Computed values

Calculations on the reaction Si2H6* → 2 SiH3* on Si-terminated C54-TiSi2(111) precovered with 3.7 N(CH3)2 per nm² (A = 1.36 nm²) with harmonic transition-state theory on optB88-vdW//rev-vdW-DF2 (remark: the same calculation in rev-vdW-DF2 missed its lab check on clean surfaces' barriers; the layer rearranges into a higher form than its reference, and a lower one may exist) yield a log₁₀(k_−1/s⁻¹), reverse step, per site with θ = 1 for each reacting adsorbate, T = 300 °C of 6.2 and a decadic logarithm of the reactive sticking coefficient at 300 °C in the absence of blocking by the layer of -8.5.
With scalar-relativistic r2SCAN, we obtain for an isolated pair of neutral Ge and Nb atoms (lowest electronic state found) an E_HOMO at R = 2.2 Å of -4.55 eV.
With DFT-HSE06, we obtain for Hf5GaSn3 (space group P63/mcm) (r2SCAN structure) a vF (Fermi-surface average) of 4.79 ×10⁵ m/s.
With HSE06 on r2SCAN+rVV10 geometries, we obtain for a freestanding HfO2 membrane with (001) faces and 3 cation layers, derived from the tetragonal P42/nmc polymorph (Miller indices referred to a 3.6 × 3.6 × 5.2 Å cell, clean surface, symmetry-constrained) (remark: not checked against measurements; keeps its phase only while its symmetry is held; the k-mesh can miss a band edge) an electron affinity (EA) based on the bulk conduction band edge, averaged over the top and bottom surfaces of 2.55 eV.
Calculations on carbon adatom on the (321) surface of molybdenum with optB88-vdW//rev-vdW-DF2 (remark: the same calculation in rev-vdW-DF2 missed its lab check) yield a formation energy referenced to gas-phase CH4 and H2 of 1.03 eV.
With ωB97X-D3(BJ), we obtain for the gas-phase reaction Si(OCH3)3(CH2CH2CH3) + cyclo[OSiH2OSiH2OSiH2OSiH2] → Si(OCH3)2(CH2CH2CH3)(OSiH2OSiH2OSiH2OSiH2OCH3) (second reactant: a molecular model of a siloxane ring of four Si; surface modeled: silica) a ΔSr(T = 298 K, P = 1 bar) of -188.4 J/(mol K) and a ΣZPE(products) − ΣZPE(reactants) of 4.4 kJ/mol.
Calculations on the reaction Mo(C6H6)2 → Mo(C6H6)* + C6H6* at a full inhibitor layer of acetic acid (bound by AcOH → C2H3O2* + ½ H2; 7.4 per nm²) on bare tungsten(110) (supercell area of 1.48 nm²) with r2SCAN+rVV10 (remark: not checked against measurements; a structure isn't fully relaxed; a surface atom is drawn up, over an unknown barrier; from a constrained structure, not a true saddle; includes a rearrangement of the surface; its electronic state is in doubt; the inhibitors move aside, over an unknown barrier) yield a ΔETS (vs. separated reactants) of 9.33 eV and an inhibitor-induced shift in transition-state energy (inhibited minus uninhibited surface, each at its best site) of 13.03 eV.
Calculations on gaseous RhBr4 (name: rhodium tetrabromide) with r2SCAN-D4//ωB97X-D3(BJ) (remark: not checked against measurements) yield a vertical ionization potential of 9.08 eV, an adiabatic ionisation potential (AIP) of 8.84 eV and an EA_v of 3.51 eV.
With collision-limit rate theory on CCSD(T)//ωB97X-D3(BJ), we obtain for the gas-phase ligand exchange TiI4 + BH3 → TiHI3 + BH2I (remark: not checked against measurements; no saddle was found, and the real rate may be far lower) a log10 of an upper bound on the high-pressure-limit rate coefficient in cm³ molecule⁻¹ s⁻¹ at 100 °C of -22.1, a log10 of an upper bound on the high-pressure-limit rate coefficient in cm³ molecule⁻¹ s⁻¹ at 200 °C of -18.9, a log10 of an upper bound on the high-pressure-limit rate coefficient in cm³ molecule⁻¹ s⁻¹ at 300 °C of -16.7 and a log10 of an upper bound on the high-pressure-limit rate coefficient in cm³ molecule⁻¹ s⁻¹ at 400 °C of -15.2.
With transition-state theory on RPBE//r2SCAN+rVV10, we obtain for the reaction N-AlMe(OiPr)* + N → N-Al(OiPr)(CH2)* + NH (hydrogen abstraction by a radical; following N-H* + AlMe2(OiPr) → N-AlMe(OiPr)* + CH4; the grafted Al is bonded to one N and one NH2 of the surface) on AlN(10-10), with one NH2 on each top Al and one H on each top N (0.93 nm² cell) (remark: not checked against measurements; the products lie above the transition state) a log10(r/s⁻¹) per free site from the gas at 1 Torr and 100 °C of -2.2, a log10(r/s⁻¹) per free site from the gas at 1 Torr and 200 °C of -0.7, a log10(r/s⁻¹) per free site from the gas at 1 Torr and 300 °C of 0.3 and a log10(r/s⁻¹) per free site from the gas at 1 Torr and 400 °C of 1.0.
With RPBE//rev-vdW-DF2, we obtain for the reaction Ru(C2H5)Cp(CO)2* + H* → Ru(C2H5)(CO)2* + CpH* on Ru(0001) precovered with 10.1 H per nm² (A = 1.59 nm²) (remark: the layer rearranges into a higher form than its reference, and a lower one may exist; the search may have missed a lower arrangement of the layer; a lower path, on which other bonds change too, may exist; only an estimate, as no saddle converged) an activation barrier with respect to the separately adsorbed reactants of 1.56 eV.
With DFT-r2SCAN, we obtain for a C–H defect pair (C_Si–H_i) in β-silicon nitride (charge state -1) (remark: such values missed their lab check) a ΔEB(Si 2p) relative to the perfect crystal (initial state, mean of 2 atoms 3.0 Å from the defect centre) of -0.26 eV, an initial-state ΔBE(Si 2p) vs. defect-free crystal (single atom at r = 3.8 Å from defect center) of -0.37 eV, an initial-state ΔBE(Si 2p) vs. defect-free crystal (single atom at r = 3.9 Å from defect center) of -1.54 eV, an initial-state ΔBE(N 1s) vs. defect-free crystal (single atom at r = 3.9 Å from defect center) of -0.82 eV, an initial-state ΔBE(N 1s) vs. defect-free crystal (single atom at r = 4.0 Å from defect center) of -0.31 eV and an initial-state ΔBE(Si 2p) vs. defect-free crystal (single atom at r = 4.0 Å from defect center) of -1.55 eV.
Calculations on gaseous GaH2(AsH3) (name: (arsine)dihydridogallium) with ωB97M-V//ωB97X-D3(BJ) (remark: not checked against measurements) yield a vertical ionization potential of 6.78 eV, an adiabatic ionisation potential (AIP) of 5.92 eV, an EA_v of 0.53 eV, an electron affinity E(optimized neutral) − E(optimized anion) of 1.14 eV and an anion VDE of 1.47 eV.
With DFT-r2SCAN, we obtain for an O atom (bonded to 2 Ga and 1 Zn at 1.85 to 2.00 Å) in amorphous InGaZnO4 (defect-free, quenched sample 6) (remark: such values missed their lab check; a learned potential made the glass) a C_Q(¹⁷O) of 4.79 MHz and an asymmetry parameter η of the electric field gradient tensor of 0.89.
Calculations on gaseous RuF2(NH2) (name: amidodifluororuthenium) with ωB97M-V//ωB97X-D3(BJ) (remark: a ground state's spin is unsure) yield a Ru(4d) character of the hole left by vertical ionisation of 80 %, a F(2p) character of the hole left by vertical ionisation of 20 % and an RMS radius of the orbital vacated by vertical ionization of 1.2 Å.
With DFT-r2SCAN, we obtain for an In atom (bonded to 6 O; 3.84 Å from the defect) at interstitial H (charge +1; as a hydroxyl; nearest metals Ga at 2.3 Å, Ga at 2.4 Å, Ga at 2.6 Å, Zn at 2.7 Å and In at 2.7 Å) in amorphous 2:2:1 indium-gallium-zinc oxide (remark: not checked against measurements; a learned potential made the glass; without the cell's charged background, about 0.2 eV higher per unit of positive charge; with the core hole its sign may differ) an In 1s binding energy shift without final-state effects, relative to the In average in the defect-free film of -0.57 eV and an initial-state chemical shift of the In 1s XPS binding energy from the same atom's defect-free value of 0.00 eV.